Computed values

adsorbate-free Ir(111), surface Ir atom (bonded to 9 Ir, and to 2 C of the adsorbate; 0.2 Å above the adsorbate-free surface's top heavy atom) beside intact adsorbed acetylacetone (enol), 0.98 nm⁻² coverage | r2SCAN on r2SCAN+rVV10 geometries | Bader charge of Ir (ground state): 0.04 e | Bader charge of Ir (with the core hole, counting its charge): -0.12 e